Calculated properties

Calculations on Hf3CoTe6 in R-3, No. 148 with r2SCAN yield a density of 8.34 g cm⁻³, a ΔE vs. competing phases of 98 meV per atom, a cohesive energy per atom of 4.54 eV per atom and a Fermi-level density of states of 0.35 per eV per atom.

With PBE, we obtain for CsHg4Bi3 in P4/mmm a density of 9.23 g cm⁻³, a ΔE vs. competing phases of 51 meV per atom, a cohesive energy per atom of 1.22 eV per atom and a Fermi-level density of states of 0.50 per eV per atom.

Calculations on NaTbO2 in R-3m with r2SCAN yield a density of 6.37 g cm⁻³ and a ΔE vs. competing phases of 15 meV per atom.

Calculations on InAuZr in F-43m, No. 216 with PBE yield a density of 9.71 g cm⁻³, a ΔE vs. competing phases of -26 meV per atom and a cohesive energy per atom of 4.34 eV per atom.

With r2SCAN, we obtain for CoFe2Sc in R-3m, No. 166 a density of 6.38 g cm⁻³, a ΔE vs. competing phases of 70 meV per atom, a cohesive energy per atom of 4.69 eV per atom and a Fermi-level density of states of 0.40 per eV per atom.

Calculations on WTaC2 in R3m, No. 160 with r2SCAN yield a density of 15.07 g cm⁻³, a cohesive energy per atom of 8.13 eV per atom and a Fermi-level density of states of 0.231 per eV per atom.

Calculations on TcRuPrO6 in P312, No. 149 with r2SCAN yield a density of 6.02 g cm⁻³ and a ΔE vs. competing phases of 19 meV per atom.

With r2SCAN, we obtain for Rh4Co2Sr3Si6 in I-4m2, No. 119 a density of 6.08 g cm⁻³, a ΔE vs. competing phases of 19 meV per atom, a cohesive energy per atom of 5.10 eV per atom and a Fermi-level density of states of 0.30 per eV per atom.